DFT results

Substitutional Cl on the O site next to substitutional La on the Zr site (Cl_O–La_Zr) in monoclinic O2Zr (charge +1, spin 1/2, on the O site with 3 Zr at a mean 2.09 Å, about C1 symmetry, nucleus: Cl with 2 O at 2.35 to 2.68 Å, 3 Zr at 2.49 to 2.97 Å and 1 La at 2.84 Å, part of the defect, 2.35 Å from the atom with the most spin) was studied in r²SCAN on HSE06 geometries (remark: this charge is never the stable one; the isotropic part lacks core polarization; in a test radical the isotropic part was over 25% off the all-electron value), where its isotropic ³⁵Cl hyperfine coupling a equals 69.9 MHz and its axial ³⁵Cl hyperfine coupling b (A∥ = a + 2b) equals 29.5 MHz.
Cl on O's site next to interstitial O in alpha-Al2O3 (R-3c) (charge 0, spin 1/2, about C1 symmetry, nucleus: Cl with 4 Al at 2.16 to 2.31 Å, part of the defect, 3.12 Å from the atom with the most spin) was studied in r²SCAN on HSE06 geometries (remark: this charge is never the stable one; the isotropic part lacks core polarization; in a test radical the isotropic part was over 25% off the all-electron value), where its isotropic ³⁵Cl hyperfine coupling a equals -2.90 MHz and its axial ³⁵Cl hyperfine coupling b (A∥ = a + 2b) equals 0.14 MHz.